Compound  Symmetry  System  Functional  Em(V_Be) along the lowest-barrier path (HSE06) [eV]
Be3N2  P6_3/mmc, #194  ion: Be, by: vacancy, directions: 1  a search for hops corrected in HSE06 (with a learned potential, which alone relaxed some or all structures)  1.01